crystal & system & theory & largest carbon–ruthenium–fluorine bond angle [°] \\
\hline
gaseous RuF(CO)4⁻ & singlet, anion of: tetracarbonylfluororuthenium & ωB97X-D3(BJ) & 180 \\